CaCu5-type Ni5Y was studied in PBE, where its magnetic moment per atom equals 0.26 μ_B/atom. Al13Ce3Ge6Ni7 [R3m, rhombohedral] was studied in r2SCAN (remark: the magnetic order is undecided), where its magnetic moment per atom equals 0.11 μ_B/atom. Rb2AuGaCl6 [Fm-3m] was studied in r2SCAN+rVV10, where its magnetic moment per atom equals 0.00 μ_B/atom. Cs2P4SnZn3 [Cm, monoclinic] was studied in HSEsol, where its magnetic moment per atom equals 0.00 μ_B/atom. Within r2SCAN+U, F3Fe2O [Amm2, orthorhombic] is found to have a magnetic moment per atom of 0.17 μ_B/atom. KO14Pa2RbSi4 [Amm2, orthorhombic] was studied in r2SCAN, where its magnetic moment per atom equals 0.00 μ_B/atom. GaMoO3 [R-3] was studied in HSE06, where its magnetic moment per atom equals 0.00 μ_B/atom. CsLiCd2Te3 [P2221] was studied in r2SCAN+rVV10, where its magnetic moment per atom equals 0.00 μ_B/atom.